DFT results

Calculations on PbCuO₂ (space group P4/nmm) (biaxial ε_∥ = +1.6%, (001) plane) with rev-vdW-DF2 yield a lattice parameter a of 3.924 Å, a cell length c of 8.418 Å, a density ρ of 7.758 g/cm³, an avg. NN distance r_NN of 2.077 Å, a minimum distance from Pb to its nearest neighbors of 2.330 Å and a longest Pb bond length in the first coordination shell of 2.330 Å.